(10-10)-oriented Ca3MnGa3Ge2 surface (No. 189), t_film = 12.0 Å; HSE06 hybrid DFT; density of states within about 0.2 eV of the Fermi level 0.289 states/eV per atom; spin polarisation near the Fermi level -18.30 %; largest spin moment on one atom 4.329 μB